Calculated properties

| Formula | Case | Method | Remark | In 1s binding energy shift in the initial-state approximation, relative to the In mean in the pristine film [eV] | Initial-state chemical shift of the In 1s XPS binding energy from the same atom's defect-free value [eV] |
|---|---|---|---|---|---|
| amorphous InGaZnO4 | In atom (with a share of the trapped electrons; neighbours O at 2.11, 2.16 and 2.34 Å; nearest metal Ga at 2.62 Å; 1.58 Å from the defect) at an O vacancy (charge 0; the missing O was bonded to 1 In, 1 Ga and 1 Zn; nearest metals In at 1.6 Å, Ga at 1.6 Å, Zn at 2.7 Å, Zn at 3.1 Å and Ga at 3.4 Å) | r2SCAN | not checked against measurements; a learned potential made the glass; with the core hole its sign may differ | 0.28 | 0.17 |